DFT results

formula  system  functional  nearest-neighbour Fe–Te distance, charge state 0 [Å]  Fe displacement from the ideal lattice site, charge state 0 [Å]
sphalerite zinc telluride  Fe_Zn  DD-RSH-CAM  2.69  0.04